{"compound": "Sc2FeSiSn", "space_group": "C2/m", "method": "SG4", "N(E) within ~0.4 eV of EF [states/eV per atom]": 0.682}
{"compound": "Ga4TeSe3", "space_group": "Pmn2_1", "system": "Al_{Ga} defect (site 3 of 4), 1/16 substitution", "method": "r2SCAN+D3(BJ)", "substitution energy E_sub [eV]": -0.33}
{"compound": "La3PdZn", "system": "(110) film, about 10 Å thick (on the ordered crystal's own axes)", "method": "DFT-r2SCAN", "N(E) within ~0.2 eV of EF [states/eV per atom]": 0.901}
{"compound": "L12 TiPt3", "system": "Au_{Pt} defect, 1/24 substitution", "method": "DFT-HSE06", "N(E) within ~0.4 eV of EF [states/eV per atom]": 0.518}
{"compound": "Ca3ZnN", "space_group": "Pm-3m", "method": "DFT-r2SCAN", "N(E) within ~0.4 eV of EF [states/eV per atom]": 0.586}
{"compound": "barium ruthenium nitride Ba3RuN3", "space_group": "P6_3/m", "system": "(0001)-oriented surface, t_film = 8.2 Å", "method": "r2SCAN+SOC", "remark": "doubtful: it includes the strain energy of another functional's geometry", "surface formation energy [J/m²]": 0.58}
{"compound": "thallium aluminum iodide TlAlI4", "space_group": "P2_1/c", "method": "DFT-r2SCAN", "lattice parameter along the a axis [angstrom]": 8.176, "b-axis lattice constant [angstrom]": 8.076, "lattice constant c [angstrom]": 16.30}
{"compound": "hafnium titanium oxide Hf3TiO8", "space_group": "Pm", "system": "Nb_{Hf} defect (site 3 of 3), 1/12 substitution", "method": "PBE0", "theoretical energy gap between occupied and unoccupied states [eV]": 2.570, "total spin moment per cell [Bohr magnetons]": 1, "largest on-site spin moment [Bohr magnetons]": 0.692}
{"compound": "Sc3InGaN5", "space_group": "R3m", "system": "neutral Sc vacancy (site 2 of 3), 40-atom cell", "method": "DFT-r2SCAN", "theoretical largest eigenvalue gap in the neighborhood of the Fermi level [eV]": 1.479, "theoretical energy gap between occupied and unoccupied states [eV]": 0.000}
{"compound": "Cr-Ru compound CrRu3", "space_group": "Pmmn", "system": "(100)-oriented surface, t_film = 8.4 Å", "method": "vdW-DF3-opt1", "remark": "doubtful: it includes the strain energy of another functional's geometry", "surface formation energy [J/m²]": 2.83}
{"compound": "B8 AlAs", "experiment": "AlAs (F-43m): longitudinal speed of sound 5.7 km/s (approximate, derived from GaAs/AlAs superlattice line frequencies with elastic model, along growth axis, Raman folded acoustic phonons); AlAs (sphalerite, F-43m): Debye temperature 417 K; AlAs (zincblende, F-43m): Poisson's ratio 0.3", "method": "MACE-MPA-0 (machine-learned potential)", "elastic tensor component C44 [GPa]": 36.91, "Poisson's ratio from the Hill-averaged bulk and shear moduli": 0.313, "longitudinal sound velocity vl (polycrystalline) [km/s]": 5.290, "speed of sound (shear waves, polycrystal) [km/s]": 2.762, "elastic Debye temperature θD [K]": 347.5}
{"compound": "Mg-Sc-Pt compound Mg3ScPt12", "space_group": "P4/mmm", "system": "Mg_{Pt}^{0} defect (site 3 of 5), 32-atom cell, chemical potentials of the pure elements", "method": "r2SCAN+SOC", "remark": "doubtful: it includes the strain energy of another functional's geometry", "E_f [eV]": -0.70}
{"compound": "L12 PtNi3", "space_group": "Pm-3m", "system": "Ag_{Ni} defect, 1/24 substitution", "method": "r2SCAN-L", "N(E) within ~0.4 eV of EF [states/eV per atom]": 1.301, "spin polarization ratio near the Fermi energy [%]": -60.57, "total spin moment per cell [Bohr magnetons]": 19.41, "largest on-site spin moment [Bohr magnetons]": 0.793}
{"compound": "palladium tin selenide PdSnSe3", "system": "Bi_{Se} defect (next to 3 Pd) in a sheet, 1/12 substitution", "method": "TM", "remark": "doubtful: the average over energy may be far from the value at the Fermi level itself, and can even change the other way", "N(E) within ~0.4 eV of EF [states/eV per atom]": 0.337}
{"compound": "ruthenium cobalt gallium germanide RuCoGaGe", "space_group": "F-43m", "system": "(110)-oriented surface, t_film = 10.4 Å", "method": "DFT-HSE06", "work function φ [eV]": 4.88}
{"compound": "Pb4SnS4Se", "space_group": "Imm2", "system": "(010) surface, 5.9 Å film", "method": "DFT-HSE06", "surface formation energy [J/m²]": 0.05}
{"compound": "Ga7BAs4Sb4", "space_group": "Amm2", "system": "S_{As} defect (site 1 of 3), 1/8 substitution", "method": "DFT (LDA)", "remark": "doubtful: it includes the strain energy of another functional's geometry", "substitution energy E_sub [eV]": -0.02}
{"compound": "zirconium niobium iron phosphide ZrNbFe2P2", "space_group": "Pmn2_1", "method": "DFT-PBEsol", "volume [Å^3/atom]": 13.0}
{"compound": "Cd2Zn3S4Se", "space_group": "Imm2", "system": "(100)-oriented surface, t_film = 7.9 Å", "method": "HISS", "valence band maximum below the vacuum level [eV]": 6.85}
{"compound": "hafnium zirconium carbide Hf4ZrC5", "space_group": "I4/mmm", "method": "DFT-PBEsol", "lowest optical-branch frequency at the BZ center (negative for an imaginary mode) [cm-1]": 94.65}
{"compound": "Nb-Ir compound Nb8Ir", "space_group": "I4/mmm", "system": "(100)-oriented surface, t_film = 19.4 Å", "method": "DFT-HSE06", "theoretical Eg [eV]": 0.00}
{"compound": "calcium zinc aluminum germanide Ca3ZnAl3Ge2", "space_group": "P-62m", "system": "(10-10)-oriented surface, t_film = 18.1 Å", "method": "r2SCAN+SOC", "N(E) within ~0.2 eV of EF [states/eV per atom]": 0.314}
{"compound": "NbPtGe", "space_group": "P-6m2", "system": "neutral Ge-on-Nb antisite, 36-atom cell, from the pure elements", "method": "DFT-r2SCAN", "E_f [eV]": 1.86}
{"compound": "SrTeO4", "space_group": "I4_1/a", "system": "H_{i}^{0} defect, simulation box of 24 atoms", "method": "DFT-HSE06", "theoretical largest eigenvalue gap in the neighborhood of the Fermi level [eV]": 1.853, "theoretical energy gap between occupied and unoccupied states [eV]": 1.429, "total spin moment per cell [Bohr magnetons]": 1, "largest on-site spin moment [Bohr magnetons]": 0.245}